Computed values

Task: estimate the DFT (r2SCAN) result for SrIrGe (P213).
Answer: wavelength at the reflectance minimum 460 nm and reflectance at the local minimum of the reflection spectrum 47 %